| formula | symmetry | system | theory | result |
|---|---|---|---|---|
| Y6RhZn5 | Cmmm | - | HSE06 hybrid DFT | density of states within about 0.4 eV of the Fermi level 0.523 states/eV per atom |
| Co2PtPdSi2 | P4mm | neutral Si vacancy (next to 4 Co, 1 Pd and 4 Pt), 24-atom cell | r2SCAN meta-GGA | density of states within about 0.4 eV of the Fermi level 0.623 states/eV per atom; spin polarisation near the Fermi level -46.47 %; net spin moment of the cell 7.869 μB; largest spin moment on one atom 1.576 μB |
| In5Se6 | C2/m | Ga substituting for In (site 2 of 3), 1 in 15 | HSE06 hybrid DFT | density of states within about 0.4 eV of the Fermi level 0.192 states/eV per atom |
| Fe8Pt7Sb (iron platinum antimonide) | #12 | widely separated impurity pair | DFT-LDA | density of states within about 0.4 eV of the Fermi level 0.821 states/eV per atom; spin polarisation near the Fermi level -50.48 %; net spin moment of the cell 50.25 μB; largest spin moment on one atom 2.918 μB |